DFT results

RPBE ΔSCF on r²SCAN+rVV10 geometries gives a surface Mo atom (bonded to 10 Mo, and to C and O of the adsorbate; 0.1 Å above the adsorbate-free surface's top heavy atom) beside intact adsorbed tBuCOOH on adsorbate-free Mo (110) facet (coverage 0.89 per nm²) (remark: its lab check passed, but had no case like this) a Mo 3d5/2 BE (vs. EF, one-point calibration to experiment) of 227.77 eV and a ΔEB(Mo 3d5/2) relative to the substrate line of -0.12 eV.